First-principles data

- rock-salt titanium monocarbide: r2SCAN bulk modulus K 262 GPa; vs experimental value: bulk modulus = 242 GPa (cubic, polycrystal, 293 K)